Calculated properties

We ran harmonic transition-state theory on optB88-vdW//rev-vdW-DF2 on N–O bond scission of NO* to N* + O* over the Si termination of TaSi2(10-12) (remark: the same calculation in rev-vdW-DF2 missed its lab check on barriers; the surface itself rearranges) and found that its log10 of the rate constant of the forward reaction in s⁻¹ at 200 °C is 10.3, its log10 of the rate constant of the forward reaction in s⁻¹ at 300 °C is 10.8, its log10 of the rate constant of the forward reaction in s⁻¹ at 400 °C is 11.2 and its log10 of the reverse rate constant in s⁻¹ at 300 °C, per site at unit coverages is -19.2.